Computed values

p(2×2)-O/Ir(111) (0.25 ML, fcc hollow), surface Ir atom (bonded to 9 Ir, and to Cl of the adsorbate; 1.2 Å below the adsorbate-free surface's top heavy atom) beside intact adsorbed HCl, areal coverage of 0.98 per square nanometer by RPBE ΔSCF on r2SCAN+rVV10 geometries (remark: at best metastable, as a reacted form is lower) -> Ir 4f7/2 core-level binding energy (CLBE, Fermi-level reference, aligned to one measured peak) 60.34 eV, iridium 4f7/2 core-electron binding energy shift (ΔCEBE) from the same level in the substrate -0.47 eV